DFT results

orthorhombic Lu₂Co₂Ga (Immm, #71), (112)-oriented surface, treated as non-magnetic by PBEsol → electron work function 3.77 eV
trigonal Ag₂Pt₃HfSe₆ (P3̄m1, #164), (0001)-oriented surface by r2SCAN+rVV10 → electron work function 4.82 eV
HfPt5Si (P4/mmm), (113) surface by r2SCAN → electron work function 5.11 eV
cubic CaCu₂Sn (Fm3̄m, #225), (311)-oriented surface by r2SCAN → electron work function 3.11 eV
orthorhombic Ti₃Ru₆AlGe₂ (Immm, #71), (011)-oriented surface by r2SCAN → electron work function 3.66 eV
orthorhombic LaNi₄Si (Cmmm, #65), (131)-oriented surface, treated as non-magnetic by r2SCAN → electron work function 3.69 eV
orthorhombic TlW₂O₆ (Cmmm, #65), (010)-oriented surface by r2SCAN → electron work function 2.23 eV
trigonal ScMg₂Rh₃ (P3̄m1, #164), (101̄2)-oriented surface by r2SCAN → electron work function 4.14 eV